Calculated properties

r²SCAN predicts that Br7Cs3S2Ti2 [Cmcm] has a theoretical EP at the smallest direct gap of 0.01 eV.
r²SCAN predicts that O26Sn7Ti6 [C2/c] (gap: HSE06, wavelength: 589, thickness: 500) has a theoretical EP at the smallest direct gap of 0.00 eV.
r2SCAN+U gives ilmenite-type CuVO3 [R-3] a theoretical EP at the smallest direct gap of 0.06 eV, a theoretical energy of the absorption threshold above the fundamental gap of 0.05 eV, a refractive-index anisotropy at 589 nm of 0.002 and a 589 nm refractive index of 2.32.
r2SCAN+rVV10 predicts that Cd9Ga4Te11 [Pmm2] has a theoretical EP at the smallest direct gap of 1.86 eV.
r²SCAN gives LiN3Sn2 [Cmc21] a theoretical EP at the smallest direct gap of 4.19 eV and a theoretical energy of the absorption threshold above the fundamental gap of 0.05 eV.
r2SCAN+rVV10 predicts that LiCu4B10C10N10I5 [P1] (gap: HSE06, wavelength: 589, thickness: 500) has a theoretical EP at the smallest direct gap of 2.69 eV.
r²SCAN predicts that LaN4NbSr2 [P-421c] has a theoretical EP at the smallest direct gap of 0.16 eV.
r2SCAN+rVV10 gives indium monosulfide [P-3m1] a theoretical EP at the smallest direct gap of 2.47 eV.
r2SCAN+U gives CuHoO3 [Pbcm] (remark: 4f levels left out) a theoretical EP at the smallest direct gap of 0.00 eV, a theoretical energy of the absorption threshold above the fundamental gap of 0.35 eV, a refractive-index anisotropy at 589 nm of 0.378 and a 589 nm refractive index of 3.03.
r2SCAN+U gives MnO4Pd [Fdd2] (gap: HSE06, wavelength: 193, thickness: 500) a theoretical EP at the smallest direct gap of 0.01 eV.
r²SCAN predicts that YZr5O12 [P1] has a theoretical EP at the smallest direct gap of 0.00 eV.
r²SCAN predicts that aluminum antimonide [F-43m] (gap: HSE06, wavelength: 775, thickness: 500) has a theoretical EP at the smallest direct gap of 18.22 eV.
r2SCAN+U gives O5Ti4 [I4/m] a theoretical EP at the smallest direct gap of 1.23 eV, a theoretical energy of the absorption threshold above the fundamental gap of 0.46 eV, a refractive-index anisotropy at 589 nm of 2.506 and a 589 nm refractive index of 2.69.
r²SCAN predicts that LiLaGaNbN4 [P31] has a theoretical EP at the smallest direct gap of 0.01 eV.
r²SCAN gives BiO4Sc [P2/c] a theoretical EP at the smallest direct gap of 0.45 eV.
r2SCAN+rVV10 predicts that HgMg2Te3 [Cc] has a theoretical EP at the smallest direct gap of 9.83 eV.